First-principles data

Q: What does r2SCAN give for NiPd3Si4 [P21/m]?
A: The calculated bandgap is 0.00 eV.